We ran DFT (PBEsol) on Ti₁₀BC₅Si₄ (P2/m) and found that its heat of formation is -0.85 eV atom⁻¹.
We ran PET-OMat-S (machine-learned potential) on Ba₂Pb (Pnma) and found that its cell volume per atom is 46.3 Å3/atom.
We ran mBEEF on BaIrSO (P21/m) and found that its theoretical electronic band gap is 0.00 eV.
When the (100) face of vanadium digermanide (VGe₂) (I4/mmm) (9.7 Å thick film) is calculated with HSEsol (remark: doubtful: it includes the strain energy of another functional's geometry), the surface formation energy is 2.10 J m-2.
We ran MACE-MPA-0 (machine-learned potential) on Sn-site Mn (Mn(Sn)) (site 2 of 2) in iron distannide (FeSn₂) (Fmmm) (substituted fraction x = 1/24) and found that its substitutional energy is 0.49 eV.
When SrCaSnPbTe4 (P2/m) is calculated with HSE06 hybrid DFT, the average distance between Pb and its 6 nearest neighbours is 3.290 angstrom.
We ran r2SCAN meta-GGA on the (010) face of Pd₂Ni₃GeSi₃ (Amm2) (5.4 Å thick film) (remark: doubtful: it includes the strain energy of another functional's geometry) and found that its surface formation energy is 1.72 J m-2.
We ran DFT (PBEsol) on the (001) face of Fe₅Co₆Al (Immm) (6.0 Å thick film) and found that its N(E) within ~0.2 eV of E_F is 0.896 states/eV per atom, its spin polarization P close to the Fermi level is -45.17 % and its highest spin moment of any atom is 2.875 Bohr magnetons.
We ran r2SCAN meta-GGA on the (110) face of PdNi₄ (I4/m) (4.0 Å thick film) and found that its average nearest-neighbor distance ⟨d_NN⟩ is 2.372 angstrom, its distance between the top and bottom atomic planes of the slab is 2.845 angstrom and its shortest interatomic distance d_min is 2.341 angstrom.
When Sc4BiTe2Se (I4/mmm) is calculated with PET-OMat-S (machine-learned potential), the polycrystalline shear modulus in the Voigt-Reuss-Hill approximation is 27.79 GPa, the modulus of elasticity (Hill average) is 72.46 GPa, the elastic constant C11 is 145.1 GPa, the elastic constant C12 is 19.25 GPa, the elastic constant C13 is 21.52 GPa and the elastic constant C33 is 139.5 GPa.
We ran r2SCAN meta-GGA on neutral Cu on the Au site (Cu(Au)) (10-fold site) in Au₂Cu₂Sn (I4mm) (25-atom supercell, elemental reference states) and found that its E_form is 0.44 eV.
We ran HSE06 hybrid DFT on the (001) face of HfTaSi (I4/mmm) (14.5 Å thick film) (remark: doubtful: it includes the strain energy of another functional's geometry) and found that its surface formation energy is 2.11 J m-2.